SCAN gives rhombohedral scandium zinc aluminum oxide ScZnAlO$_{4}$ in No. 160 (-3% biaxial strain in the (0001) plane) a conduction-band effective mass of 0.45 m_0.
r2SCAN gives CaO2 in I4/mmm a conduction-band effective mass of 1.38 m_0.
PBE gives Cu2ScAlO4 in P-3m1 a conduction-band effective mass of 0.58 m_0.
r2SCAN predicts that orthorhombic GaAlB$_{2}$N$_{4}$ in No. 25 has a conduction-band effective mass of 0.54 m_0.
PBEsol gives Sr2HfTiO6 in Pmm2 a conduction-band effective mass of 1.50 m_0.
PBEsol predicts that trigonal Y$_{2}$Al$_{3}$BN$_{6}$ in No. 156 has a conduction-band effective mass of 0.25 m_0.
vdW-DF gives tetragonal MgCdGe$_{2}$P$_{4}$ in No. 82 (-1.2% biaxial strain in the (001) plane) a conduction-band effective mass of 0.15 m_0.
r2SCAN predicts that tetragonal aluminum niobate (AlNbO$_{4}$) in No. 115 (remark: doubtful) has a conduction-band effective mass of 0.75 m_0.
MS2 predicts that rhombohedral indium gallium aluminum sulfide In$_{2}$GaAlS$_{6}$ in No. 146 has a conduction-band effective mass of 0.14 m_0.
r2SCAN gives α-ZrNCl in Pmmn (remark: doubtful) a conduction-band effective mass of 0.55 m_0.
PBE gives rhombohedral scandium indium gallium oxide Sc$_{2}$InGaO$_{6}$ in No. 146 (-1.5% biaxial strain in the (0001) plane) a conduction-band effective mass of 0.51 m_0.
PBE gives Sn2GeSi3N8 in Pm a conduction-band effective mass of 0.34 m_0.
PBEsol predicts that rhombohedral Ba$_{2}$SrZr$_{2}$Nb$_{2}$O$_{12}$ in No. 166 (remark: doubtful: the result may have an error that comes from the set-up or the analysis) has a conduction-band effective mass of 0.57 m_0.
PBEsol gives rutile hafnium oxide a conduction-band effective mass of 0.73 m_0.
LDA predicts that monoclinic SnGe$_{3}$O$_{8}$ in No. 12 has a conduction-band effective mass of 0.23 m_0.
optB88-vdW predicts that orthorhombic hafnium silicate (HfSiO$_{4}$) in No. 69 (-0.8% uniaxial strain along [010]) has a conduction-band effective mass of 0.74 m_0.
LDA gives tetragonal copper mercury oxide Cu$_{2}$HgO$_{4}$ in No. 141 (remark: doubtful: the gap is so narrow that the bands may be inverted) a conduction-band effective mass of 4.21 m_0.
PBE+D3(BJ) gives tetragonal NaH$_{2}$N in No. 138 a conduction-band effective mass of 0.38 m_0.
PBE gives Al5B2P7 in Imm2 (+3% biaxial strain in the (001) plane, other dimensions held) a conduction-band effective mass of 0.36 m_0.
mBJ gives anatase-type zirconia a conduction-band effective mass of 0.76 m_0.
PBE predicts that triclinic Zn$_{4}$Sn$_{2}$SiGeN$_{8}$ in No. 1 (-2% biaxial strain in the (001) plane) has a conduction-band effective mass of 0.16 m_0.
PBEsol gives monoclinic gold copper indium oxide AuCuIn$_{2}$O$_{4}$ in No. 12 (-2.4% uniaxial strain along [100], other dimensions held) a conduction-band effective mass of 0.63 m_0.
LDA predicts that trigonal gallium aluminum phosphide GaAl$_{2}$P$_{3}$ in No. 156 has a conduction-band effective mass of 0.33 m_0.
optB88-vdW predicts that trigonal Al$_{4}$Se$_{3}$S in No. 156 has a conduction-band effective mass of 0.50 m_0.